DFT results

LAK on r2SCAN geometries gives an In atom (bonded to 4 O; 3.73 Å from the defect) at an O vacancy (charge 0; the missing O was bonded to 2 In and 1 Ga; nearest metals Ga at 1.7 Å, In at 1.9 Å, In at 2.7 Å, In at 3.5 Å and In at 3.6 Å) in am-InGaZnO₄ (remark: such values missed their lab check, which had only other elements; a learned potential made the glass) a ¹¹⁵In quadrupole coupling C_Q (eQV_zz/h) of -167 MHz.